Simulation summary

Formula, Space group, System, Theory, Remark, Result
"BP:Si (F-43m, [Si] = 1.3×10²¹ cm⁻³, 3.12% of the P sublattice)", -, "neutral dopants in a periodic supercell, undoped r2SCAN lattice parameters, without SOC", HSE06 on r²SCAN geometries, this method missed its lab check, hole optical effective mass 0.424 m_e; intraband plasma frequency 2.09 eV
single adsorbed tungsten atom on (110)-oriented copper strained 3% in biaxial tension, -, -, RPBE, "the same calculation in r2SCAN+rVV10 missed its lab check on metal adatoms; the adatom is metastable, as it's lower once it enters or rearranges the surface; functionals disagree on its spin", adsorption energy relative to the free atom (negative = bound) -3.598 eV
a-In-Zn-O (cation ratio In:Zn = 1:1), -, "O atom (neighbours Zn at 1.93 Å (which has 3 O), Zn at 1.93 Å (4 O), Zn at 1.99 Å (4 O), Zn at 2.17 Å (4 O); 3.57 Å from the defect) at an O vacancy holding one H (charge 0; as H on metal; the missing O was bonded to 1 In and 2 Zn; nearest metals Zn at 1.6 Å, In at 2.1 Å, Zn at 2.3 Å, In at 2.9 Å and Zn at 3.4 Å)", HSE06 on r²SCAN geometries, not checked against measurements; a learned potential made the glass; this form is never the stable one in HSE06, isotropic ¹⁷O hyperfine constant a_iso -36.0 MHz; ¹⁷O hyperfine coupling A_xx (smallest-magnitude principal value) -21.9 MHz; ¹⁷O hyperfine principal value (intermediate in magnitude) -22.0 MHz; ¹⁷O hyperfine principal value (largest in magnitude) -64.1 MHz
N1 Ta1, Fm-3m, "suspended (100)-oriented film, 0.44 nm in thickness,, conduction along [001] at 300 K, 2 atomic planes thick", PBEsol + non-self-consistent spin-orbit coupling on rescaled r²SCAN geometries, not checked against measurements, ballistic conductance normalised to width 8.69 G₀/nm; ballistic electrical conductance divided by cross-section area 1.54 ×10¹⁵ S/m²; ballistic conductance per area normalized to the bulk value 1.09; conductivity normalised by its bulk value at the same constant τ 0.870
dissociation of [Te(C3H2O4)(OH)5]⁻ into [TeO(C3H2O4)(OH)4]²⁻ and H⁺ in water, -, "ligand, in any protonation state: malonate", r²SCAN-D4/SMD//B3LYP-D4 with 12 explicit outer waters, the same calculation in ωB97M-V/SMD missed its lab check; the method's mean absolute error on like measurements is 2.6 log units, negative base-10 logarithm of the acid dissociation constant at 25 °C 5.7
amorphous InGaZnO4 with 6.9 OH per nm², -, "band of the bend of CH bonded to two C and O (mixed with the umbrella of CH3 bonded to C; 2 modes per cell) at the reacting site after the step O-AlMe(OiPr)* + H2O → O-Al(OH)(OiPr)* + CH4 (earlier: AlMe2(OiPr) monomer binds at O-H and loses Me as CH4), 1.2 nm² cell", r²SCAN+rVV10, "such values missed their lab check in r2SCAN+rVV10; one small patch, and a learned potential made the glass; the product may have lower forms", intensity-weighted harmonic frequency ΣI_iω_i/ΣI_i 1378 cm⁻¹; harmonic wavenumber with deuterium substituted for hydrogen 1059 cm⁻¹
"OH-terminated SiO2(101) (α-cristobalite, single silanols, 4.9 OH nm⁻²)", -, "etch step (*O)3SiF + HF(g) + H2O(g) → (*O)2SiF2 + *OH + H2O(g) (HF breaking the Si-O back bond, with H2O as the proton's relay; biaxially strained by -4%), 1.50 nm² supercell", r²SCAN+rVV10, this method missed its lab check on barriers, barrier height ΔE‡ above the adsorbed pre-reaction complex 1.32 eV; transition-state energy relative to the separated reactants 0.01 eV; transition-state energy relative to the adsorbed products 0.27 eV
"3C-SiC(001)-2×1, otherwise covered with H", -, "reaction SiH4(g) → SiH3* + H* (dissociative adsorption) at the two atoms of one dimer (bare Si and bare Si), surface cell area 1.52 nm²", r²SCAN+rVV10, -, "ZPE shift of the forward reaction barrier, from the adsorbed state -0.03 eV; difference in zero-point energy between the transition state and the separated reactants 0.04 eV; zero-point energy correction to the adsorption energy before reaction 0.07 eV; difference in zero-point energy between the product and the separated reactants (product minus reactants) 0.11 eV"
boundary diffusion of Al along the Σ13 (510)[001] symmetric tilt GB in body-centered cubic Mo, -, -, RPBE, the same calculation in r2SCAN missed its lab check; may depend on the cell's width, "activation energy difference relative to bulk diffusion, along the easiest direction -1.56 eV; lowest grain-boundary diffusion activation energy relative to bulk, including the segregation energy -1.83 eV"
MeSH adsorbed on bare monoclinic ZrO2(-111), -, "coverage 0.75 per nm², reacted: split into CH3S (on Zr) and H (on O), 1 S-H bond opened", RPBE-D3//r²SCAN+rVV10, not checked against measurements; other products may be lower, E_ads for reactive adsorption from the gas phase (negative if exothermic) -1.15 eV
homogeneous gas-phase step Sb(N(CH3)2)3 + O ⟶ OH + Sb(CH3NCH2)(N(CH3)2)2, -, -, PBE0-D3(BJ)//ωB97X-D3(BJ), the same calculation in ωB97M-V missed its lab check on activation energies; the saddle lies below the separated products, "Δ‡H at 298 K (triplet PES, referenced to separated reactants) -140.1 kJ mol⁻¹"
ZB GaAs, -, "As-on-Ga antisite defect paired with Ga-site Mg, lowest-energy configuration for each charge state", r²SCAN, -, "min eig(P_ij), elastic dipole tensor, q = -1, E_F − E_VBM = 0 (positive for expansion) 4.8 eV; second-largest principal value of the elastic dipole tensor P_ij at q = -1 with the Fermi level at the valence band edge (positive sign for expansion) 9.4 eV; largest elastic dipole eigenvalue at charge -1, Fermi energy at the valence-band maximum (positive if the lattice expands) 10.2 eV"
vanadium-doped 2H-WS2 (P63/mmc) at a doping level of 5.7×10²⁰ atoms/cm³ (3.12% W-site substitution), -, "layered bulk, neutral dopants in a periodic supercell, undoped r2SCAN+rVV10 lattice parameters, without SOC", r²SCAN on r²SCAN+rVV10 geometries, not checked against measurements, impurity scattering potential for holes (rms matrix element times cell volume) at q = 0.57 Å⁻¹ and 0.52 eV from the valence band edge 94 eV Å³
"Si2H6* → 2 SiH3* over I-covered, Si-terminated Mo3Si(110) at an I density of 5.9 nm⁻²", -, 1.35 nm² surface supercell, optB88-vdW//rev-vdW-DF2, "the same calculation in rev-vdW-DF2 missed its lab check on clean surfaces' barriers; the layer rearranges into a higher form than its reference, and a lower one may exist", E_TS − E(gas-phase reactant) 1.61 eV
ordered Hf0.5Zr0.5O2, Pc, "Hf-site Ta paired with interstitial H, overall spin moment 1 μB when the defect charge is -1, 0 μB when it is -2, metastable arrangement when it is -2", r²SCAN, the host also self-traps holes; such values missed their lab check, luminescence band width at 0 K for capture of a hole by the defect with charge -2 0.48 eV
"hydroxylated monoclinic HfO2(-111), with 2.3 terminal OH and 2.3 bridging OH per nm²", -, "band of the bend of CH bonded to two C and Ru (the 6th highest in wavenumber of 6 such; 5 modes per cell) at the reacting site after the step O-H* + RuCp2 → O-Ru(C5H5)* + CpH, 1.3 nm² cell", r²SCAN+rVV10, such values missed their lab check in r2SCAN+rVV10; the product may have lower forms, lowest harmonic normal-mode frequency within the band 823 cm⁻¹; ω_harm (highest mode of the band) 878 cm⁻¹; harmonic frequency ω seen with the IR field perpendicular to the surface plane 859 cm⁻¹; harmonic wavenumber for an electric field parallel to the surface 843 cm⁻¹
(0001)-oriented β-Si3N4 with surface concentrations of 6.0 × 10¹⁴ NH2/cm² and 6.0 × 10¹⁴ NH/cm², -, "intact adsorbed SiPh(OMe)3, surface coverage 0.67 nm⁻²", r²SCAN on r²SCAN+rVV10 geometries, -, ΔE_vac (adsorbate-covered minus adsorbate-free surface) -0.19 eV
bilayer of a-Al2O3 on top of a-In3GaZn2O8, -, "O atom (bonded to 1 Al at 1.73 Å, 1 Zn at 1.94 Å and 1 In at 2.06 Å; 2.8 Å from the defect's centre; 0.2 Å into the amorphous In3GaZn2O8 from the interface) at an O vacancy with added H (charge +1; 0.8 Å into the amorphous In3GaZn2O8 from the interface) in a stack", PBEsol ΔSCF on HSE06 geometries, atoms' shifts narrowly missed their lab check; one small model of the interface, "defect-induced shift in the O 1s binding energy of the same atom 0.11 eV; initial-state contribution to the O 1s core-level shift relative to the same atom without the defect 0.17 eV; screening part of the defect-induced O 1s core-level shift (same atom, with vs. without the defect) -0.06 eV"
reaction Si2H6* → 2 SiH3* on Si-terminated IrSi(011) (axes b < a < c) precovered with 2.5 CH2CHCH2 per nm², -, 1.57 nm² surface supercell, harmonic transition-state theory on optB88-vdW//rev-vdW-DF2, "the same calculation in rev-vdW-DF2 missed its lab check on clean surfaces' barriers; the path may rise further; only an estimate, as no saddle converged", log10 of the backward rate constant in site⁻¹ s⁻¹ at 300 °C and unit coverages -12.8
Si3H8* → SiH3SiH2* + SiH3* step on Si-terminated tetragonal-phase MoSi2(112) at an Cl pre-coverage of 8.1 nm⁻², -, 1.24 nm² surface supercell, rev-vdW-DF2, "this method missed its lab check on clean surfaces' barriers; the surface itself rearranges; the layer rearranges into a higher form than its reference, and a lower one may exist; the layer has a lower arrangement that the search missed; may include a further rebuilding of the surface; DFT didn't follow the whole path", reverse activation barrier from the separately adsorbed products 1.98 eV
charge-compensated La/Si co-doped polar orthorhombic HfO2 (Pca2_1) with La on 12.5% and Si on 6.25% of cation sites and vacancies on 3.12% of O sites, -, "cell and ions relaxed to zero stress, single Hf26La4Si2O62 SQS cell, single-domain state, 1 along the long axis, 3 along P measured from the fluorite phase", r²SCAN, not checked against measurements, elastic tensor component C44 47 GPa; elastic tensor component C55 47 GPa; elastic tensor component C66 86 GPa
amorphous In-Ga-Zn oxide (In:Ga:Zn = 2:1:3), -, "O atom (bonded to 2 In and 2 Zn at 1.92 to 2.54 Å), defect-free, quenched sample 4", r²SCAN with semicore states, such values missed their lab check; a learned potential made the glass, ¹⁷O quadrupolar coupling constant C_Q 2.16 MHz
2H-AlN, -, "N-site S paired with the Al vacancy, overall spin moment 2 μB when the defect charge is 0, 1 μB when it is -1, metastable arrangement when it is -1", HISS, "from an extrapolated curve; such barriers missed their lab check, and real ones can be far lower", "classical activation energy for hole capture at charge -1, from the CC diagram 0.93 eV"
polar orthorhombic (Pca21) Hf0.5Zr0.5O2 with Al on 6.25% of the cation sites and Cl on 3.12% of the anion sites, -, "0 GPa, Hf15Zr15Al2O62Cl2 quasirandom supercell, single configuration", HSE06, -, "average low-frequency dielectric constant at constant strain 24.2; κ along the long axis a (static, fixed strain) 18.8; κ along b (static, fixed strain) 25.8; low-frequency dielectric constant along [001], the polar axis, at constant strain 27.9"